r2SCAN+rVV10 run on free-standing wz-ZnO(0001) (bulk space group P6_3mc, thickness of 10 cation layers), p(2×2), 1 extra O²⁻ on the + face and 1 O²⁻ vacancies on the − face per 36 Å² cell (remark: not checked against measurements; the relaxation didn't fully converge) finished: effective coordination number in cation layer 7 (counted from the polarization's positive face) = 4.0, effective coordination number in cation layer 8 (counted from the polarization's positive face) = 4.0, effective coordination number in cation layer 9 (counted from the polarization's positive face) = 4.0, effective coordination number in cation layer 10 (counted from the polarization's positive face) = 3.2